Task: estimate the r2SCAN+rVV10 result for the reaction Mg (adatom) + Ga (top layer) → Mg (top layer) + Ga (adatom) (incorporation of an adatom) on clean GaSb(110) surface (surface supercell of 1.58 nm²) (remark: not checked against measurements; includes a rearrangement of the surface).
Answer: incorporation energy (negative if favourable) -0.29 eV